* gas-phase dissociative ionization e⁻ + CuCp(PH3) → CuCp + PH3⁺ + 2 e⁻: r2SCAN-D4//ωB97X-D3(BJ) (remark: not checked against measurements) E_th (thermochemical, 0 K) 11.85 eV
* reaction Ru(acac)(CO)2* → Ru(acac)(CO)* + CO* on Ru(0001), acac: acetylacetonate: optB88-vdW//rev-vdW-DF2 (remark: the same calculation in rev-vdW-DF2 missed its lab check) energy barrier for the surface reaction from the adsorbed initial state 0.27 eV
* the gas-phase dissociative electron attachment e⁻ + ZnCl(OMe) → Zn(OMe)⁻ + Cl: ωB97M-V//ωB97X-D3(BJ) (remark: not checked against measurements) E_th (thermochemical, 0 K) 2.79 eV
* amorphous indium gallium zinc oxide with an atomic ratio of In:Ga:Zn = 1:1:2, O atom (bonded to 1 In and 2 Zn; to 2 In and 2 Zn without the defect; 3.20 Å from the defect) at an O vacancy (charge 0; the missing O was bonded to 1 In and 2 Zn; nearest metals In at 1.8 Å, Zn at 1.8 Å, Zn at 2.2 Å, Zn at 2.8 Å and In at 3.4 Å): DFT (r2SCAN) (remark: such values missed their lab check; a learned potential made the glass) NQCC C_Q for ¹⁷O -3.04 MHz, asymmetry η_Q of the quadrupole coupling tensor 0.64
* magnesium oxide (MgO), vanadium atom occupying a Mg lattice site, neutral charge state, spin magnetic moment 3 μ_B: DFT (r2SCAN) direction-independent on-site spring constant k of vanadium 18.8 eV/Å²
* α-quartz silica, P_O, spin state with total moment 1 μB for defect charge +4 and 0 μB for defect charge +3, metastable form of the defect at charge +4: DD-r2SCAN (remark: it has rearranged away from the named sites; one charge is never the lowest (negative U); an unsure charge correction; one vibration describes it poorly; such values missed their lab check) mean number of phonons emitted (Huang–Rhys factor) on relaxing in charge state +4 from the charge +3 geometry 51, effective vibrational quantum ħΩ at charge +4 along the generalized coordinate Q between charge states +4 and +3 45 meV, mean number of phonons emitted (Huang–Rhys factor) on relaxing in charge state +3 from the charge +4 geometry 77, effective vibrational quantum ħΩ at charge +3 along the generalized coordinate Q between charge states +4 and +3 33 meV, spectral width of the emission at T = 0 K (e⁻ capture, initial q = +4) 0.48 eV
* amorphous InGaZnO4 (cooled at 3 K/ps), O atom (neighbours Ga at 1.83 Å (which has 3 O), Zn at 1.92 Å (4 O), In at 2.08 Å (5 O); 2.78 Å from the defect) at an O vacancy (charge +1; the missing O was bonded to 2 Ga and 1 Zn; nearest metals Ga at 1.6 Å, Zn at 1.7 Å, Ga at 2.1 Å, Zn at 3.6 Å and Zn at 3.6 Å): HSE06 on r2SCAN geometries (remark: not checked against measurements; a learned potential made the glass; this form is never the stable one in HSE06) one-third of the trace of the ¹⁷O hyperfine tensor -31.8 MHz, principal ¹⁷O hyperfine coupling constant of smallest magnitude -22.8 MHz, intermediate-magnitude ¹⁷O A-tensor principal component -23.0 MHz, ¹⁷O hyperfine coupling A_zz (largest-magnitude principal value) -49.8 MHz
* single Fe atom on freestanding pristine monolayer 1T-ZrS2, at the first-order saddle point of the penetration path: r2SCAN+rVV10 energy required to deform the sheet 2.44 eV
* gas-phase dissociative electron attachment e⁻ + AsH(NHMe)2 → As(NHMe)2⁻ + H: PBE0-D3(BJ)//ωB97X-D3(BJ) (remark: not checked against measurements) E_th (thermochemical, 0 K) 2.10 eV
* 3C-SiC (F-43m), Ge on C's site, charge +2, 2 unpaired electrons, no free-carrier scattering: r2SCAN + T-matrix and Boltzmann transport (remark: this method missed its lab check on dopants that give free carriers; the defect's scattering is probably a little low; leaves out scattering by the defect's spin or reorientation; may not be converged in the phonon mesh; rough, as it's largely extrapolated to long waves; rough, as its electronic state depends on the k-points) phononic thermal conductivity at room temperature with 1 × 10²¹ defects per cubic centimetre 73.2 W/m·K
* gaseous HfO2, name: hafnium dioxide: ωB97M-V//ωB97X-D3(BJ) adiabatic ionization energy 9.00 eV
* gas-phase dissociative ionization e⁻ + ZnCl2(OMe2) → ZnCl2⁺ + Me2O + 2 e⁻: ωB97M-V//ωB97X-D3(BJ) (remark: not checked against measurements) E_th (thermochemical, 0 K) 12.46 eV
* amorphous oxide of Ga and Zn in the atomic ratio 5:1, Ga atom (bonded to 4 O; 2.60 Å from the defect) at interstitial H (charge +1; as a hydroxyl; nearest metals Ga at 2.4 Å, Ga at 2.6 Å, Ga at 2.6 Å, Ga at 2.8 Å and Ga at 3.4 Å): DFT (r2SCAN) (remark: such values missed their lab check; a learned potential made the glass; includes a lasting rearrangement of the glass) nuclear quadrupole coupling constant C_Q of ⁷¹Ga 14.6 MHz, asymmetry η_Q of the quadrupole coupling tensor 0.17
* amorphous TiO2 with 4.1 OH per nm², reaction O-H* + Hf(NMe2)4 → O-Hf(NMe2)3* + HNMe2 (Hf(NMe2)4 = tetrakis(dimethylamido)hafnium) at a full inhibitor layer of 3-hexyne (bound by hexyne + H* → C6H11*; 2.7 per nm²), less one molecule per cell,, 1.46 nm² cell: HSE06-D3(BJ)//r2SCAN+rVV10 (remark: not checked against measurements; one patch of a glass that a learned potential made) reaction energy from the separated reactants to the adsorbed products -2.54 eV
* gaseous Rh(NH2)2⁻, triplet, anion of: diamidorhodium: ωB97X-D3(BJ) (remark: a ground state's spin is unsure) rhodium–nitrogen distance (centre to ligand) 2.002 Å, N–Rh–N angle 180 degrees
* tungsten (W) (Im-3m, #229), exchange of a host W atom with a neighboring W vacancy, jump distance 2.74 Å, fractional displacement (0.5, 0.5, 0.5): r2SCAN + a wind-force scattering model (remark: this method missed its lab check; the calculated sign isn't robust; its sign is often wrong in transition metals) wind effective charge–resistivity product K for current along the hop direction (negative if the atom is pushed with the electrons) 23 micro-ohm cm
* polar orthorhombic (Pca21) ZrO2 with Ba on 3.12% of the cation sites and compensating vacancies on 1.56% of the O sites, (111) thin film under -1% epitaxial strain, equal biaxial, one Zr31BaO63 SQS supercell, single-domain, Cartesian 1 along the longest lattice vector of the polar cell, 3 along +P with fluorite as the zero of polarization: r2SCAN+rVV10 e33 (clamped-ion) 0.61 C m⁻², internal-strain term of e33 -2.54 C m⁻², clamped-ion elastic modulus C33 416 GPa
* gas-phase dissociation RhCp(PF3) → Rh(PF3) + Cp: r2SCAN-D4//ωB97X-D3(BJ) (remark: not checked against measurements; a ground state's spin is unsure) bond cleavage energy at 0 K 2.96 eV
* SiIOH(ads) on Mo3Si(110) with Si termination: optB88-vdW//rev-vdW-DF2 (remark: the same calculation in rev-vdW-DF2 missed its lab check) formation energy with H2O(g), SiH4(g), HI(g) and H2(g) as reference species -2.70 eV
* amorphous indium gallium zinc oxide with an atomic ratio of In:Ga:Zn = 3:1:2, O atom (bonded to 1 In, 1 Ga and 1 Zn; 2.99 Å from the defect) at interstitial H (charge -1; as H on metal; nearest metals Ga at 1.6 Å, In at 2.2 Å, Zn at 3.2 Å, Zn at 3.3 Å and Zn at 3.3 Å): LAK on r2SCAN geometries (remark: such values missed their lab check; a learned potential made the glass; usually not the lowest form at this charge) NQCC C_Q for ¹⁷O 3.60 MHz
* the gas-phase reaction Li(OiPr) → Li(OH) + propene: transition-state theory on r2SCAN-D4//PBE0-D3(BJ) (remark: not checked against measurements) log10 k∞ (s⁻¹) at 200 °C -12.8, log10 k∞ (s⁻¹) at 300 °C -8.2, log10 k∞ (s⁻¹) at 400 °C -5.0
* free-standing (-111) slab of monoclinic (P21/c) ZrO2 with 5 cation layers, 1 O per face in a 44 Å² surface unit cell, each replaced with 2 F: r2SCAN+rVV10 (remark: not checked against measurements) surface energy σ (mean of both faces, relative to the crystal and free HF and H2O at 0 K) 0.4 J/m², total energy referenced to the monoclinic (P21/c) bulk crystal and isolated HF and H2O at T = 0 K 123.5 meV per cation, ΔE_rxn per O exchanged for 2 F (clean-slab reference, HF consumed, H2O formed, negative if favored) -2.539 eV, absolute electrostatic potential energy difference between the vacuum regions on either side of the slab 0.00 eV, IP − IP_bare (each from the bulk valence band edge and averaged over both faces) 0.18 eV
* cubic boron arsenide (F-43m, #216), F_As, 1×10²⁰ cm⁻³ neutral defects, F displaced from the lattice site after relaxation: HSE06 (partly with r2SCAN force constants) + T-matrix and Boltzmann transport (remark: the same calculation in r2SCAN missed its lab check; from a small supercell, whose images affect the defect strongly) κ_L reduction at room temperature 94 %, additional thermal resistivity at room temperature 9.4 m K/kW
* an isolated pair of neutral Sr and Te atoms, lowest electronic state found: scalar-relativistic r2SCAN highest occupied orbital eigenvalue ε_H at 1.3 Å -3.26 eV, highest occupied orbital eigenvalue ε_H at 1.4 Å -3.01 eV, highest occupied orbital eigenvalue ε_H at 1.5 Å -3.43 eV, highest occupied orbital eigenvalue ε_H at 1.6 Å -3.45 eV, highest occupied orbital eigenvalue ε_H at 1.8 Å -3.41 eV, highest occupied orbital eigenvalue ε_H at 2 Å -3.60 eV
* RuHF4(ads) on RuAl(100) with Al termination: optB88-vdW//rev-vdW-DF2 (remark: the same calculation in rev-vdW-DF2 missed its lab check) formation energy, ΔE_form, using solid Ru, HF gas and H2 gas as references -4.87 eV
* baddeleyite-type hafnium oxide, P_Hf, charge state -1, off-center P, free-carrier scattering neglected, defect concentration 1×10²⁰ cm⁻³: PBEsol (partly with r2SCAN force constants) + T-matrix and Boltzmann transport (remark: the same calculation in r2SCAN missed its lab check on dopants that give free carriers; the host's anharmonic force constants fit less well than usual) mean inverse phonon lifetime at 1.5 THz from the defect mass difference alone 0.73 ns⁻¹, mean inverse phonon lifetime at 2 THz from the defect mass difference alone 2.2 ns⁻¹, mean inverse phonon lifetime at 3 THz from the defect mass difference alone 12 ns⁻¹, mean inverse phonon lifetime at 4 THz from the defect mass difference alone 37 ns⁻¹, mean inverse phonon lifetime at 6 THz from the defect mass difference alone 51 ns⁻¹, mean inverse phonon lifetime at 8 THz from the defect mass difference alone 21 ns⁻¹
* diamond cubic Si (Fd-3m), Sn on Si's site next to Te on Si's site, charge +2, atom: Te with 3 Si at 2.60 Å and 1 Sn at 2.83 Å, part of the defect: PBEsol ΔSCF on r2SCAN geometries (remark: such values missed their lab check, which had only other elements; one k-point can split like atoms by about 0.3 eV) Te 3d core-level shift with respect to Te_Si in the +2 charge state -0.18 eV
* dissociation of adsorbed CH3CHCH into adsorbed CH3CCH and H on Cu(111): rev-vdW-DF2 (remark: not checked against measurements) energy change of the surface reaction, each species adsorbed on its own 0.10 eV
* bare (100) face of TiN vs. amorphous SiO2 with 4.1 OH per nm², initial uptake of tricarbonyl(trimethylenemethane)ruthenium after the inhibitor trichloro(propyl)silane (100 Pa; a full layer wherever it stays), p_precursor = 10 Pa: transition-state theory on rev-vdW-DF2//r2SCAN+rVV10 (no better than guessing on published processes) (remark: this method missed its lab check on sticking probabilities; first steps on ideal surfaces, not a film's selectivity; one patch of a glass that a learned potential made; the limits are for a further step that takes 1 s or no time; the reference surface relaxed to a lower form; the slab has a lower form; this approach missed its lab check on selectivity; uptake on TiN(100) is rough) lower bound of log10 of the TiN(100)-to-SiO2 uptake-rate ratio at 250 °C -6.7, lower bound of log10 of the TiN(100)-to-SiO2 uptake-rate ratio at 350 °C -7.5, upper limit of log10 of the uptake rate on TiN(100) over that on SiO2 at 250 °C -2.5, upper limit of log10 of the uptake rate on TiN(100) over that on SiO2 at 350 °C -0.1
* amorphous Al2O3 surface with an OH density of 7.2 nm⁻², MoCl5 adsorbed on a full inhibitor layer of (dimethylamino)trimethylsilane (bound by SiMe3(NMe2) + H* → SiC3H9* + C2H7N; 2.7 per nm²), cell footprint 1.11 nm²: rev-vdW-DF2//r2SCAN+rVV10 (remark: not checked against measurements; one patch of a glass that a learned potential made; the slab has a lower form) E_ads of the molecule (negative = bound) -0.58 eV
* clean Ta(110) surface, reaction MoOCl4 → MoOCl3* + Cl*, cell footprint 1.23 nm²: r2SCAN+rVV10 (remark: not checked against measurements; other bonds change too) ΔE_r for forming the adsorbed products from the non-interacting reactants, with the surface annealed -10.10 eV
* rutile TiO2 with 2 Ga_Ti and 1 V_O per 8-f.u. cell, (110) layer lattice-matched by strain to RuO2, lowest in energy of the arrangements tried, space group P1, parent rutile cell axes with a ≤ b, single domain under constant strain at 0 K: DFT (PBEsol) (remark: the same calculation in r2SCAN+rVV10 missed its lab check; for one orientation of the dopants; the cell is polar, so this may be a frozen ferroelectric's response; undoped rutile TiO2 comes out much too soft) static relative permittivity ε_r (lowest principal value) 55.8, middle eigenvalue of the static dielectric tensor 69.1, largest principal zero-frequency dielectric constant 95.1